Relaxed structures from a DFT study of Ni on Ga's site at the P core of the Lomer edge dislocation in GaP (F-43m)

They can include metastable forms and reference structures, such as a clean host or a free molecule. Learned potentials proposed many of the starting structures, and made any amorphous part.

The defect in the dipole's cell (Ga279NiP280, charge +1, net moment 2 μB), relaxed in r2SCAN:
560
Lattice="19.1433 -19.3605 -1.9294 19.1434 19.3605 1.9258 0 0 15.4207" pbc="T T T"
Ga 19.171 -17.295 -0.008
P 21.189 -15.915 -0.006
P 17.379 -15.848 -0.002
Ga 19.666 -11.768 -0.005
Ga 23.503 -11.807 -0.005
Ga 15.914 -11.673 -0.007
Ga 12.15 -11.509 -0.005
P 25.498 -10.459 -0.004
P 21.602 -10.388 -0.005
P 10.209 -10.252 -0.002
P 14.08 -10.258 -0.005
P 17.823 -10.334 -0.006
Ga 8.282 -6.416 0.002
Ga 12.126 -6.416 -0.005
Ga 15.885 -6.306 -0.007
Ga 19.609 -6.224 -0.004
Ga 23.466 -6.207 -0.004
Ga 27.396 -6.12 -0.003
Ga 31.313 -6.119 -0.002
P 10.205 -5.169 -0.001
P 6.452 -5.021 0.004
P 13.958 -5.02 -0.005
P 17.67 -4.84 -0.003
P 21.479 -4.827 -0.003
P 25.365 -4.77 -0.003
P 33.333 -4.767 -0.003
P 29.351 -4.653 -0.003
Ga 8.988 -1.2 0.001
Ga 11.417 -1.201 -0.001
Ga 5.312 -0.789 0
Ga 15.1 -0.791 -0.002
Ga 1.459 -0.708 -0.001
Ga 18.956 -0.714 -0.001
Ga 22.842 -0.67 -0.002
Ga 26.8 -0.573 -0.002
Ga 35.841 -0.637 -0.004
Ni 32.002 -0.523 -0.003
P 31.512 -1.868 1.805
P 18.777 -18.641 1.92
Ga 21.402 -14.551 1.922
Ga 17.591 -14.502 1.924
P 23.413 -13.205 1.922
P 19.549 -13.132 1.924
P 15.834 -12.995 1.921
Ga 10.207 -8.964 1.926
Ga 14.077 -8.968 1.922
Ga 17.834 -8.996 1.921
Ga 21.612 -8.999 1.923
Ga 25.495 -9.025 1.924
P 8.27 -7.704 1.929
P 12.145 -7.703 1.924
P 15.951 -7.62 1.922
P 19.699 -7.591 1.923
P 23.539 -7.613 1.924
P 27.421 -7.565 1.924
Ga 10.198 -3.895 1.927
Ga 6.557 -3.713 1.933
Ga 13.848 -3.711 1.921
Ga 17.48 -3.484 1.924
Ga 21.3 -3.453 1.925
Ga 25.243 -3.368 1.923
Ga 33.416 -3.332 1.904
Ga 29.411 -3.202 1.921
P 8.448 -2.439 1.927
P 11.955 -2.441 1.929
P 4.902 -2.127 1.927
P 15.507 -2.128 1.926
P 19.294 -2.063 1.926
P 23.153 -2.032 1.925
P 35.534 -2.023 1.914
P 27.164 -1.93 1.922
Ga 7.864 1.828 1.925
Ga 12.547 1.824 1.929
Ga 3.887 2.015 1.925
Ga 16.529 2.012 1.928
Ga 20.394 2.06 1.927
Ga 24.182 2.118 1.924
Ga 34.553 2.124 1.888
Ga 31.011 2.523 1.88
Ga 27.712 2.563 1.907
P 10.208 2.978 1.927
P 5.996 3.325 1.923
P 14.42 3.32 1.931
P 18.375 3.44 1.93
P 22.197 3.496 1.928
P 25.768 3.769 1.924
P 32.942 3.758 1.918
P 29.373 4.1 1.913
Ga 8.274 7.416 1.926
Ga 12.144 7.416 1.928
Ga 16.056 7.552 1.93
Ga 19.894 7.589 1.93
Ga 23.645 7.69 1.928
Ga 27.414 7.85 1.924
P 10.209 8.88 1.927
P 14.063 8.901 1.928
P 17.958 8.97 1.93
P 21.735 9.026 1.93
P 25.482 9.1 1.928
Ga 19.944 13.141 1.928
Ga 23.668 13.054 1.931
Ga 16.088 13.16 1.928
P 18.074 14.537 1.927
P 21.885 14.521 1.927
Ga 19.161 -17.301 3.848
P 17.358 -15.866 3.848
P 21.18 -15.918 3.849
Ga 15.912 -11.674 3.848
Ga 12.149 -11.511 3.85
P 14.078 -10.259 3.85
P 17.822 -10.335 3.849
Ga 15.884 -6.306 3.848
P 33.33 -4.755 3.838
P 29.351 -4.657 3.845
Ga 35.847 -0.665 3.84
Ga 26.795 -0.58 3.845
Ga 31.894 -0.605 3.789
P 34.031 0.795 3.827
P 28.233 1.297 3.847
P 30.473 1.29 3.846
Ga 25.664 5.088 3.849
Ga 33.042 5.081 3.84
Ga 29.361 5.349 3.838
P 27.428 6.565 3.849
P 31.286 6.571 3.848
Ga 19.664 -11.77 3.851
Ga 23.502 -11.807 3.85
P 25.497 -10.46 3.851
P 21.6 -10.389 3.851
P 10.209 -10.253 3.853
Ga 8.282 -6.417 3.857
Ga 12.126 -6.416 3.851
Ga 19.608 -6.224 3.851
Ga 23.465 -6.208 3.851
Ga 27.391 -6.124 3.851
Ga 31.316 -6.121 3.852
P 10.205 -5.169 3.855
P 6.452 -5.022 3.859
P 13.958 -5.02 3.85
P 17.669 -4.84 3.852
P 21.478 -4.827 3.852
P 25.363 -4.77 3.851
Ga 8.986 -1.2 3.856
Ga 11.416 -1.2 3.854
Ga 5.309 -0.789 3.855
Ga 15.1 -0.791 3.853
Ga 1.452 -0.711 3.851
Ga 18.957 -0.714 3.853
Ga 22.843 -0.67 3.852
P 7.419 0.505 3.851
P 12.993 0.5 3.858
P 3.51 0.669 3.851
P 16.903 0.666 3.856
P 20.778 0.716 3.855
P 24.663 0.789 3.853
Ga 10.208 4.451 3.855
Ga 6.158 4.712 3.852
Ga 14.256 4.709 3.857
Ga 18.158 4.807 3.857
Ga 21.975 4.853 3.856
P 8.252 5.966 3.854
P 12.166 5.965 3.855
P 16.147 6.152 3.858
P 20.015 6.222 3.858
P 23.726 6.367 3.855
Ga 10.21 10.328 3.855
Ga 14.065 10.338 3.855
Ga 17.945 10.363 3.857
Ga 21.721 10.366 3.858
Ga 25.48 10.391 3.856
P 16.018 11.75 3.854
P 23.606 11.738 3.858
P 12.138 11.796 3.854
P 19.857 11.77 3.856
Ga 18.243 15.919 3.851
Ga 22.07 15.878 3.855
P 20.258 17.3 3.851
P 18.776 -18.643 5.779
Ga 21.397 -14.553 5.777
Ga 17.581 -14.513 5.778
P 23.409 -13.207 5.777
P 19.542 -13.139 5.776
P 15.835 -12.994 5.778
Ga 10.207 -8.966 5.781
Ga 14.076 -8.969 5.777
Ga 17.833 -8.997 5.776
Ga 21.611 -8.999 5.777
Ga 25.494 -9.026 5.779
P 8.271 -7.705 5.784
P 12.144 -7.704 5.779
P 15.95 -7.621 5.777
P 19.698 -7.592 5.778
P 23.539 -7.613 5.779
P 27.421 -7.566 5.779
Ga 10.199 -3.894 5.782
Ga 6.557 -3.713 5.787
Ga 13.848 -3.711 5.776
Ga 17.48 -3.484 5.779
Ga 21.3 -3.453 5.78
Ga 25.238 -3.373 5.778
Ga 33.462 -3.371 5.774
Ga 29.363 -3.232 5.774
P 8.448 -2.439 5.782
P 11.955 -2.441 5.784
P 4.902 -2.127 5.782
P 15.508 -2.128 5.782
P 19.294 -2.063 5.781
P 23.153 -2.031 5.78
P 35.543 -2.027 5.774
P 27.161 -1.927 5.778
P 31.542 -1.923 5.765
Ga 7.861 1.827 5.78
Ga 12.547 1.824 5.784
Ga 3.881 2.014 5.779
Ga 16.529 2.011 5.783
Ga 20.393 2.059 5.782
Ga 24.18 2.118 5.781
Ga 34.517 2.109 5.763
Ga 27.704 2.572 5.775
Ga 31.001 2.565 5.772
P 10.207 2.977 5.782
P 5.992 3.324 5.778
P 14.42 3.319 5.786
P 18.375 3.44 5.785
P 22.196 3.495 5.784
P 25.761 3.774 5.781
P 32.942 3.771 5.776
P 29.355 4.12 5.777
Ga 8.273 7.415 5.781
Ga 12.144 7.415 5.783
Ga 16.057 7.552 5.785
Ga 19.894 7.589 5.785
Ga 23.645 7.689 5.783
Ga 27.415 7.847 5.777
P 10.208 8.879 5.782
P 14.063 8.901 5.783
P 17.958 8.97 5.785
P 21.735 9.026 5.785
P 25.484 9.098 5.782
Ga 19.944 13.141 5.782
Ga 23.669 13.053 5.786
Ga 16.087 13.164 5.776
P 18.075 14.539 5.779
P 21.886 14.52 5.782
Ga 19.161 -17.301 7.709
P 17.358 -15.866 7.708
P 21.18 -15.918 7.705
Ga 19.664 -11.77 7.702
Ga 23.501 -11.808 7.704
Ga 15.912 -11.674 7.707
Ga 12.149 -11.512 7.71
P 25.497 -10.46 7.706
P 21.6 -10.389 7.703
P 10.209 -10.253 7.71
P 14.078 -10.259 7.706
P 17.821 -10.335 7.704
Ga 8.282 -6.417 7.712
Ga 12.126 -6.416 7.706
Ga 15.884 -6.306 7.703
Ga 19.608 -6.224 7.706
Ga 23.464 -6.209 7.706
Ga 27.388 -6.128 7.707
Ga 31.319 -6.128 7.708
P 10.205 -5.169 7.709
P 6.452 -5.021 7.714
P 13.958 -5.02 7.705
P 17.669 -4.84 7.707
P 21.479 -4.827 7.707
P 25.363 -4.77 7.707
P 33.338 -4.767 7.708
P 29.353 -4.658 7.707
Ga 8.986 -1.199 7.711
Ga 11.416 -1.2 7.71
Ga 5.308 -0.79 7.71
Ga 15.1 -0.791 7.709
Ga 1.452 -0.712 7.709
Ga 18.957 -0.714 7.709
Ga 22.843 -0.67 7.709
Ga 35.854 -0.671 7.706
Ga 26.794 -0.58 7.708
Ga 31.911 -0.581 7.707
P 7.418 0.504 7.707
P 12.993 0.5 7.713
P 3.508 0.668 7.707
P 16.903 0.666 7.711
P 20.778 0.716 7.71
P 24.663 0.788 7.709
P 34.035 0.79 7.705
P 28.231 1.298 7.707
P 30.471 1.296 7.707
Ga 10.207 4.451 7.71
Ga 6.156 4.711 7.707
Ga 14.256 4.709 7.712
Ga 18.158 4.807 7.712
Ga 21.974 4.853 7.712
Ga 25.661 5.091 7.709
Ga 33.043 5.086 7.705
Ga 29.354 5.361 7.707
P 8.25 5.965 7.708
P 12.165 5.965 7.711
P 16.147 6.152 7.713
P 20.014 6.222 7.713
P 23.723 6.368 7.711
P 27.422 6.572 7.709
P 31.285 6.573 7.706
Ga 10.209 10.327 7.709
Ga 14.067 10.336 7.71
Ga 17.944 10.364 7.71
Ga 21.721 10.365 7.713
Ga 25.482 10.388 7.711
P 23.607 11.736 7.713
P 12.139 11.795 7.708
P 16.017 11.754 7.707
P 19.857 11.771 7.711
Ga 18.252 15.912 7.707
Ga 22.072 15.878 7.71
P 20.259 17.3 7.706
P 18.777 -18.641 9.638
Ga 21.401 -14.551 9.632
Ga 17.591 -14.503 9.631
P 23.412 -13.205 9.631
P 19.548 -13.132 9.629
P 15.834 -12.995 9.634
Ga 10.207 -8.964 9.637
Ga 14.077 -8.968 9.633
Ga 17.834 -8.996 9.631
Ga 21.611 -9 9.632
Ga 25.494 -9.026 9.634
P 8.27 -7.704 9.639
P 12.145 -7.703 9.634
P 15.951 -7.62 9.631
P 19.699 -7.592 9.633
P 23.539 -7.613 9.634
P 27.421 -7.566 9.636
Ga 10.199 -3.894 9.637
Ga 6.557 -3.713 9.643
Ga 13.848 -3.711 9.631
Ga 17.48 -3.485 9.634
Ga 21.3 -3.453 9.635
Ga 25.238 -3.373 9.637
Ga 33.462 -3.371 9.641
Ga 29.363 -3.232 9.641
P 8.448 -2.439 9.637
P 11.955 -2.441 9.639
P 4.902 -2.127 9.637
P 15.508 -2.128 9.637
P 19.294 -2.063 9.637
P 23.153 -2.031 9.637
P 35.543 -2.027 9.638
P 27.161 -1.927 9.638
P 31.543 -1.923 9.649
Ga 7.861 1.827 9.636
Ga 12.547 1.824 9.639
Ga 3.881 2.014 9.636
Ga 16.529 2.011 9.639
Ga 20.393 2.059 9.638
Ga 24.18 2.117 9.639
Ga 34.517 2.109 9.647
Ga 27.704 2.572 9.64
Ga 31.002 2.566 9.642
P 10.207 2.977 9.637
P 5.992 3.324 9.634
P 14.42 3.319 9.641
P 18.375 3.44 9.64
P 22.196 3.495 9.639
P 25.761 3.774 9.638
P 32.942 3.771 9.635
P 29.355 4.12 9.637
Ga 8.273 7.415 9.636
Ga 12.144 7.415 9.638
Ga 16.057 7.552 9.64
Ga 19.893 7.591 9.641
Ga 23.645 7.69 9.64
Ga 27.415 7.847 9.64
P 10.209 8.879 9.637
P 14.063 8.901 9.638
P 17.956 8.972 9.64
P 21.735 9.026 9.641
P 25.484 9.098 9.64
Ga 19.946 13.14 9.639
Ga 23.669 13.053 9.641
Ga 16.094 13.155 9.638
P 18.077 14.537 9.637
P 21.886 14.521 9.637
Ga 19.17 -17.295 11.565
P 21.189 -15.915 11.559
P 17.378 -15.848 11.558
Ga 19.666 -11.768 11.558
Ga 23.503 -11.807 11.56
Ga 15.914 -11.673 11.561
Ga 12.15 -11.509 11.564
P 25.498 -10.459 11.561
P 21.602 -10.388 11.559
P 10.209 -10.252 11.564
P 14.08 -10.258 11.56
P 17.823 -10.334 11.559
Ga 8.282 -6.416 11.567
Ga 12.126 -6.416 11.561
Ga 15.884 -6.306 11.558
Ga 19.608 -6.224 11.561
Ga 23.464 -6.208 11.562
Ga 27.391 -6.124 11.564
Ga 31.316 -6.121 11.563
P 10.205 -5.169 11.565
P 6.452 -5.021 11.569
P 13.958 -5.02 11.56
P 17.67 -4.84 11.562
P 21.479 -4.827 11.563
P 25.363 -4.771 11.564
P 33.329 -4.755 11.577
P 29.351 -4.657 11.57
Ga 8.986 -1.199 11.566
Ga 11.416 -1.2 11.565
Ga 5.309 -0.789 11.566
Ga 15.1 -0.791 11.564
Ga 1.452 -0.711 11.567
Ga 18.957 -0.714 11.565
Ga 22.843 -0.67 11.566
Ga 35.847 -0.665 11.572
Ga 26.795 -0.58 11.572
Ga 31.894 -0.605 11.625
P 7.419 0.505 11.562
P 12.993 0.5 11.568
P 3.51 0.669 11.563
P 16.903 0.666 11.567
P 20.778 0.716 11.566
P 24.663 0.789 11.566
P 34.031 0.795 11.584
P 28.234 1.297 11.568
P 30.473 1.29 11.568
Ga 10.208 4.451 11.564
Ga 6.158 4.712 11.562
Ga 14.256 4.709 11.567
Ga 18.158 4.807 11.568
Ga 21.975 4.853 11.567
Ga 25.664 5.088 11.569
Ga 33.042 5.081 11.57
Ga 29.361 5.349 11.576
P 8.251 5.965 11.563
P 12.166 5.965 11.566
P 16.148 6.152 11.568
P 20.014 6.222 11.568
P 23.726 6.367 11.567
P 27.428 6.566 11.568
P 31.286 6.57 11.563
Ga 10.209 10.327 11.565
Ga 14.067 10.336 11.566
Ga 17.944 10.364 11.569
Ga 21.721 10.366 11.569
Ga 25.48 10.391 11.567
P 23.606 11.738 11.568
P 12.139 11.795 11.566
P 16.017 11.754 11.57
P 19.857 11.771 11.567
Ga 18.252 15.912 11.567
Ga 22.072 15.878 11.566
P 20.259 17.3 11.564
P 18.79 -18.638 13.489
Ga 17.595 -14.499 13.488
Ga 21.404 -14.549 13.487
P 23.414 -13.204 13.487
P 19.552 -13.13 13.487
P 15.835 -12.994 13.488
Ga 10.208 -8.964 13.492
Ga 14.078 -8.968 13.488
Ga 17.834 -8.996 13.487
Ga 21.612 -8.999 13.488
Ga 25.495 -9.025 13.489
P 8.27 -7.704 13.495
P 12.145 -7.703 13.489
P 15.952 -7.62 13.487
P 19.699 -7.591 13.488
P 23.539 -7.613 13.489
P 27.421 -7.565 13.491
Ga 10.199 -3.894 13.492
Ga 6.557 -3.713 13.498
Ga 13.848 -3.711 13.486
Ga 17.48 -3.485 13.489
Ga 21.3 -3.453 13.49
Ga 25.243 -3.368 13.492
Ga 33.416 -3.332 13.511
Ga 29.411 -3.201 13.494
P 8.448 -2.439 13.492
P 11.955 -2.441 13.494
P 4.902 -2.127 13.493
P 15.508 -2.128 13.492
P 19.294 -2.063 13.492
P 23.153 -2.032 13.492
P 35.534 -2.023 13.499
P 27.164 -1.93 13.494
Ga 7.864 1.828 13.491
Ga 12.547 1.824 13.494
Ga 3.887 2.015 13.491
Ga 16.529 2.012 13.494
Ga 20.394 2.06 13.494
Ga 24.182 2.118 13.495
Ga 34.553 2.124 13.522
Ga 31.011 2.523 13.533
Ga 27.712 2.562 13.508
P 10.208 2.978 13.492
P 5.996 3.325 13.489
P 14.421 3.319 13.496
P 18.375 3.44 13.495
P 22.197 3.496 13.494
P 25.768 3.769 13.495
P 32.942 3.758 13.493
P 29.373 4.1 13.501
Ga 8.274 7.415 13.491
Ga 12.144 7.415 13.493
Ga 16.057 7.552 13.495
Ga 19.894 7.589 13.495
Ga 23.645 7.69 13.495
Ga 27.414 7.85 13.493
P 10.209 8.879 13.492
P 14.063 8.901 13.494
P 17.958 8.97 13.495
P 21.735 9.026 13.496
P 25.482 9.1 13.494
Ga 19.944 13.141 13.495
Ga 23.668 13.054 13.496
Ga 16.087 13.164 13.5
P 18.075 14.539 13.495
P 21.885 14.521 13.493
P 31.513 -1.867 13.609
P 7.421 0.505 15.417
P 12.993 0.5 15.423
P 3.516 0.67 15.418
P 16.902 0.666 15.422
P 20.776 0.716 15.421
P 24.661 0.786 15.42
P 34.028 0.81 15.416
P 30.52 1.166 15.417
P 28.263 1.275 15.418
Ga 10.209 4.451 15.42
Ga 6.16 4.713 15.417
Ga 14.256 4.709 15.423
Ga 18.158 4.807 15.423
Ga 21.975 4.853 15.422
Ga 25.662 5.09 15.419
Ga 33.043 5.081 15.416
Ga 29.358 5.356 15.417
P 8.252 5.966 15.419
P 12.166 5.965 15.421
P 16.147 6.152 15.423
P 20.014 6.222 15.423
P 23.725 6.368 15.421
P 27.425 6.569 15.419
P 31.287 6.573 15.416
Ga 10.21 10.328 15.419
Ga 14.065 10.338 15.421
Ga 17.945 10.363 15.423
Ga 21.721 10.366 15.423
Ga 25.48 10.391 15.422
P 16.018 11.75 15.422
P 23.606 11.738 15.423
P 12.138 11.796 15.42
P 19.857 11.77 15.422
Ga 18.243 15.919 15.423
Ga 22.07 15.879 15.421
P 20.258 17.3 15.42
